{"compound": "adsorbate-free Mo(110)", "system": "one impact of a neutral 75 eV Ar atom, launched straight down at a 0 K slab, toward a spot 0.1 Å from the highest Mo atom, on a line 0.10 Å from a top Mo and 1.47 Å from another Mo 2.1 Å below the top", "method": "PBEsol on r2SCAN geometries", "remark": "not checked against measurements; a longer run might end differently; not converged with the k-mesh; one trajectory, not a mean", "residual energy change ΔE (relaxed slab and departed species at rest minus unperturbed slab and free projectile) [eV]": 3.06}